| Formula | System | Method | Remark | Result |
|---|---|---|---|---|
| Ga2O3 in the amorphous phase | O atom (neighbours Ga at 1.83 Å (which has 5 O), Ga at 1.89 Å (4 O), Ga at 1.94 Å (5 O); 3.16 Å from the defect) at an O vacancy holding one H (charge +1; as H on metal; the missing O was bonded to 3 Ga; nearest metals Ga at 1.7 Å, Ga at 2.1 Å, Ga at 2.3 Å, Ga at 3.3 Å and Ga at 3.3 Å) | LAK on r²SCAN geometries | such values missed their lab check; a learned potential made the glass | C_Q (e²qQ/h) of ¹⁷O 5.31 MHz; asymmetry parameter η of the electric field gradient tensor 0.26 |
| amorphous indium gallium zinc oxide with an atomic ratio of In:Ga:Zn = 3:1:1 | O atom (bonded to 3 In and 1 Zn; 2.59 Å from the defect) at an O vacancy holding one H (charge -1; as H on metal; the missing O was bonded to 2 In, 1 Ga and 1 Zn; nearest metals Zn at 2.0 Å, Ga at 2.1 Å, In at 2.3 Å, In at 2.5 Å and In at 3.2 Å) | DFT-r2SCAN | such values missed their lab check; a learned potential made the glass; it may ionize in a larger cell; metals trap two of the electrons, and in HSE06 such forms are almost never as stable as charge +1 | C_Q (e²qQ/h) of ¹⁷O 2.22 MHz; asymmetry parameter η of the electric field gradient tensor 0.88 |
| non-crystalline In-Ga oxide of metal composition In:Ga = 2:1 | O atom (bonded to 2 In and 2 Ga; 3.65 Å from the defect) at an O vacancy with one H 2.8 Å away (charge -1; as H on metal; the missing O was bonded to 2 In and 2 Ga; the metals nearest to the vacant site are In at 1.8 Å, Ga at 1.9 Å, In at 2.2 Å, Ga at 2.5 Å and Ga at 3.6 Å) | LAK on r²SCAN geometries | such values missed their lab check; a learned potential made the glass; metals trap two of the electrons, and in HSE06 such forms are almost never as stable as charge +1; includes a lasting rearrangement of the glass | C_Q (e²qQ/h) of ¹⁷O 3.58 MHz |
| a-InGaZnO4 (low density, 5.53 g/cc) | O atom (bonded to 2 In and 2 Zn; 3.59 Å from the defect) at interstitial H (charge +1; as a hydroxyl; nearest metals In at 2.7 Å, In at 2.8 Å, In at 3.0 Å, Ga at 3.2 Å and Ga at 3.3 Å) | LAK on r²SCAN geometries | such values missed their lab check; a learned potential made the glass; includes a lasting rearrangement of the glass | C_Q (e²qQ/h) of ¹⁷O -1.66 MHz |
| non-crystalline In-Ga oxide of metal composition In:Ga = 1:5 | O atom (bonded to 3 Ga; 2.59 Å from the defect) at an O vacancy holding one H (charge -1; as H on metal; the missing O was bonded to 1 In and 2 Ga; nearest metals Ga at 1.7 Å, In at 1.9 Å, Ga at 2.1 Å, Ga at 3.1 Å and Ga at 3.6 Å) | HSE06 on r²SCAN geometries | such values missed their lab check; a learned potential made the glass; metals trap two of the electrons, and in HSE06 such forms are almost never as stable as charge +1 | C_Q (e²qQ/h) of ¹⁷O 5.33 MHz |
| In2O3 in the amorphous phase | O atom (bonded to 3 In; to 4 In without the defect; 1.62 Å from the defect) at an O vacancy (charge +2; the missing O was bonded to 3 In; nearest metals In at 2.1 Å, In at 2.2 Å, In at 2.4 Å, In at 2.8 Å and In at 3.3 Å) | LAK on r²SCAN geometries | such values missed their lab check; a learned potential made the glass | C_Q (e²qQ/h) of ¹⁷O 4.18 MHz |
| amorphous indium gallium zinc oxide with an atomic ratio of In:Ga:Zn = 5:1:3 | O atom (bonded to 4 In; 3.04 Å from the defect) at interstitial H (charge -1; as H on metal; nearest metals In at 2.0 Å, In at 2.0 Å, Zn at 2.6 Å, Zn at 3.0 Å and Ga at 3.2 Å) | HSE06 on r²SCAN geometries | such values missed their lab check; a learned potential made the glass; usually not the lowest form at this charge | C_Q (e²qQ/h) of ¹⁷O -2.52 MHz |
| amorphous indium gallium zinc oxide with an atomic ratio of In:Ga:Zn = 3:2:1 | O atom (bonded to 2 In and 1 Ga; 3.22 Å from the defect) at an O vacancy (charge 0; the missing O was bonded to 3 In; nearest metals In at 1.9 Å, In at 1.9 Å, In at 2.5 Å, In at 3.0 Å and Ga at 3.4 Å) | HSE06 on r²SCAN geometries | such values missed their lab check; a learned potential made the glass | C_Q (e²qQ/h) of ¹⁷O -4.40 MHz |